We ran r2SCAN+rVV10 on RbPu2SbS8 (No. 8) and found that its nearest-neighbour spacing d(S–S) is 2.06 angstrom, its minimum Sb–S interatomic distance is 2.44 angstrom, its minimum Pu–S interatomic distance is 2.70 angstrom and its minimum Rb–S interatomic distance is 3.22 angstrom.

We ran DFT-r2SCAN on La3Sn2Ge2 (No. 71) and found that its nearest-neighbour spacing d(Ge–Ge) is 2.45 angstrom, its minimum Sn–Ge interatomic distance is 2.80 angstrom and its minimum La–Ge interatomic distance is 3.22 angstrom.

When ZrNbNi2Ge4 (No. 99) is calculated with DFT-r2SCAN, the minimum Ni–Ge interatomic distance is 2.36 angstrom, the nearest-neighbour spacing d(Ge–Ge) is 2.62 angstrom, the minimum Nb–Ge interatomic distance is 2.75 angstrom and the minimum Zr–Ge interatomic distance is 2.80 angstrom.

We ran DFT-r2SCAN on Pd2SnBi (No. 59) and found that its minimum Pd–Sn interatomic distance is 2.71 angstrom and its minimum Pd–Bi interatomic distance is 2.85 angstrom.

When La5AuSi2 (No. 140) is calculated with DFT-r2SCAN, the nearest-neighbour spacing d(Si–Si) is 2.50 angstrom, the minimum La–Si interatomic distance is 3.17 angstrom and the minimum La–Au interatomic distance is 3.31 angstrom.

We ran DFT-r2SCAN on CrMnGaN (P-3m1) and found that its minimum Cr–N interatomic distance is 2.03 angstrom, its minimum Mn–N interatomic distance is 2.03 angstrom and its minimum Mn–Ga interatomic distance is 2.66 angstrom.

We ran DFT-r2SCAN on Sr2Cu (No. 12) and found that its nearest-neighbour spacing d(Cu–Cu) is 2.47 angstrom and its minimum Sr–Cu interatomic distance is 3.13 angstrom.

When Y2NiRu (No. 38) is calculated with DFT-r2SCAN, the minimum Ni–Ru interatomic distance is 2.40 angstrom and the minimum Y–Ru interatomic distance is 2.95 angstrom.

When Pr3Os2O10 (No. 12) is calculated with DFT-r2SCAN, the minimum Os–O interatomic distance is 1.90 angstrom and the minimum Pr–O interatomic distance is 2.39 angstrom.

We ran r2SCAN+rVV10 on La6PTe3S2 (No. 12) and found that its minimum La–P interatomic distance is 2.93 angstrom, its minimum La–S interatomic distance is 2.95 angstrom and its minimum La–Te interatomic distance is 3.26 angstrom.

When LaPt2As2 (No. 129) is calculated with DFT-r2SCAN, the minimum Pt–As interatomic distance is 2.48 angstrom and the minimum La–Pt interatomic distance is 3.31 angstrom.

When NaCl-type TbSe is calculated with DFT-r2SCAN, the minimum Tb–Se interatomic distance is 2.88 angstrom.

We ran DFT-r2SCAN on PtAg2Zn5 (No. 139) and found that its minimum Pt–Zn interatomic distance is 2.66 angstrom, its nearest-neighbour spacing d(Zn–Zn) is 2.66 angstrom and its minimum Ag–Zn interatomic distance is 2.77 angstrom.

We ran DFT-r2SCAN on Nb3V2Mo (No. 65) and found that its minimum Nb–Mo interatomic distance is 2.74 angstrom and its minimum Nb–V interatomic distance is 2.75 angstrom.

We ran r2SCAN+rVV10 on C6H6N4O3Pb (No. 2) and found that its minimum O–H interatomic distance is 0.97 angstrom, its minimum C–H interatomic distance is 1.08 angstrom, its nearest-neighbour spacing d(N–N) is 1.16 angstrom, its minimum C–O interatomic distance is 1.26 angstrom, its minimum C–N interatomic distance is 1.34 angstrom and its nearest-neighbour spacing d(C–C) is 1.39 angstrom.

We ran r2SCAN+U on Er5Mo2O12 (No. 5) and found that its minimum Mo–O interatomic distance is 1.87 angstrom and its minimum Er–O interatomic distance is 2.18 angstrom.

When La2RhPt3P4 (P-4m2) is calculated with DFT-r2SCAN, the minimum Pt–P interatomic distance is 2.41 angstrom, the minimum Rh–P interatomic distance is 2.49 angstrom and the minimum La–P interatomic distance is 3.20 angstrom.

When CaFeP4O12 (C2/c) is calculated with r2SCAN+U, the minimum P–O interatomic distance is 1.47 angstrom, the minimum Fe–O interatomic distance is 2.04 angstrom and the minimum Ca–O interatomic distance is 2.24 angstrom.

When CsGaTiO4 (Cm) is calculated with DFT-r2SCAN, the minimum Ga–O interatomic distance is 1.79 angstrom, the minimum Ti–O interatomic distance is 1.80 angstrom and the minimum Cs–O interatomic distance is 3.06 angstrom.

We ran DFT-r2SCAN on κ-Hf9Mo4Si and found that its minimum Hf–Si interatomic distance is 2.70 angstrom, its nearest-neighbour spacing d(Mo–Mo) is 2.71 angstrom and its minimum Hf–Mo interatomic distance is 2.87 angstrom.

We ran r2SCAN+U on CsNpF6 (No. 148) and found that its minimum Np–F interatomic distance is 2.07 angstrom and its minimum Cs–F interatomic distance is 3.10 angstrom.

When Ba2Ag2CuMgF14 (No. 2) is calculated with r2SCAN+U, the minimum Cu–F interatomic distance is 1.91 angstrom, the minimum Mg–F interatomic distance is 2.02 angstrom, the minimum Ag–F interatomic distance is 2.06 angstrom and the minimum Ba–F interatomic distance is 2.66 angstrom.

When Co7Ni2Ir (No. 12) is calculated with DFT-r2SCAN, the minimum Co–Ni interatomic distance is 2.44 angstrom, the nearest-neighbour spacing d(Co–Co) is 2.46 angstrom and the minimum Co–Ir interatomic distance is 2.55 angstrom.

We ran DFT-r2SCAN on SrCa4Pd5 (No. 123) and found that its minimum Ca–Pd interatomic distance is 2.99 angstrom and its minimum Sr–Pd interatomic distance is 3.22 angstrom.